{"compound": "intermetallic Mg7Bi5", "space_group": "C2/m", "method": "r2SCAN+rVV10", "Fermi-level density of states [per eV per atom]": 0.13}
{"compound": "intermetallic YZnGa", "space_group": "P63/mmc", "method": "r²SCAN", "stiffness coefficient c11 [GPa]": 186, "stiffness coefficient c12 [GPa]": 40.2, "stiffness coefficient c13 [GPa]": 48.0, "stiffness coefficient c33 [GPa]": 102, "stiffness coefficient c44 [GPa]": 69.6}